DFT results

crystal & space group & functional & remark & result \\
\hline
GdGaO3(100)/zinc-blende BN(110) junction & - & r2SCAN+rVV10 with HSE06 band edges & 4f levels left out & Ev(film) - Ev(substrate) -2.31 eV; Ec(film) - Ec(substrate) -2.28 eV \\
zircon-type HfSiO4(101)–W(110) interface & - & r2SCAN+rVV10 & this method failed a lab check: a work of adhesion's change between two substrates & work of interfacial separation per unit area 1.76 J/m²; interfacial work of adhesion (bounded above by 2γ of the metal) 1.76 J/m²; contact angle 123 ° \\
P-3m1 MgBr2(0001) on P-3m1 SnSe2(0001) & - & r2SCAN+rVV10 with HSE06 band edges & - & Ev(film) - Ev(substrate) -1.53 eV; Ec(film) - Ec(substrate) 2.66 eV \\
InGaAs (In content 93.75%)/In0.75Al0.25As0.5P0.5 heterostructure (substrate: InAs(001)) & - & HSE06 with spin–orbit coupling & - & Ec(second layer) - Ec(first layer) 0.546 eV; Ev(first layer) - Ev(second layer) 0.174 eV; calculated energy gap of the first layer 0.277 eV; calculated energy gap of the second layer 0.997 eV \\
CoSi(100)/MgO(100) contact & - & r2SCAN+rVV10 with HSE06 band edges & this method failed a lab check: a barrier's change between two metals on one substrate & n-type Schottky barrier height 3.31 eV; p-type Schottky barrier height 3.38 eV \\
BeTe(110) with a Rh2Si overlayer & - & r2SCAN with HSE06 band edges & this method failed a lab check: a barrier's change between two contacts on one III–V crystal; this method failed a lab check: a barrier's change between two nitrides or other such compounds on Si or Ge & n-type Schottky barrier height 1.92 eV; p-type Schottky barrier height 0.489 eV \\
hexagonal intermetallic Hf5Zr4 & P6_3/mcm & r2SCAN & - & net spin moment 0.00 Bohr magnetons per atom \\
NiAs on AlGaAs2(110) & - & r2SCAN with HSE06 band edges & this method failed a lab check: a barrier's change between two contacts on one III–V crystal; this method failed a lab check: a barrier's change between two nitrides or other such compounds on Si or Ge & n-type Schottky barrier height 0.788 eV; p-type Schottky barrier height 0.951 eV \\
Ge(110)/P(010) junction & - & r2SCAN+rVV10 with HSE06 band edges & - & Ev(film) - Ev(substrate) 0.0497 eV; Ec(film) - Ec(substrate) 0.328 eV \\
SiGe (Ge content 53.125%)/SiGe (Ge content 18.75%) heterostructure (substrate: Si0.75Ge0.25(001)) & - & HSE06 with spin–orbit coupling & - & Ec(second layer) - Ec(first layer) -0.201 eV; Ev(first layer) - Ev(second layer) 0.329 eV; calculated energy gap of the first layer 0.879 eV; calculated energy gap of the second layer 1.01 eV \\
Fm-3m Ag(111) on P63/mmc Li3P(10-10) & - & r2SCAN+rVV10 with HSE06 band edges & this method failed a lab check: a barrier's change between two metals on one substrate & n-type Schottky barrier height 0.131 eV; p-type Schottky barrier height 1.15 eV \\
BP(110)/cubic C(100), coincidence cell 2 & - & r2SCAN+rVV10 & - & minimum atom–atom distance between film and substrate 1.55 Å \\